Formula	Symmetry	Case	Method	Remark	Quadrupole coupling eQVzz/h of ¹⁷O [MHz]	Net spin on the atom (in its Voronoi cell) [electrons]
alpha-aluminum oxide	No. 167	Cu_i–Ca_Al complex, charge +1, spin 1/2, about C1 symmetry, nucleus: O with 1 Cu at 1.91 Å and 4 Al at 1.91 to 2.10 Å, 1.91 Å from the atom with the most spin	r2SCAN on HSE06 geometries	-	2.53	0.091
ferroelectric orthorhombic hafnia	-	W_Hf, charge +1, spin 1/2, about C1 symmetry, nucleus: O with 1 W at 2.01 Å and 3 Hf at 2.15 to 2.36 Å, 2.01 Å from the atom with the most spin	r2SCAN on HSE06 geometries	the electron may be partly the host's own	-2.79	0.025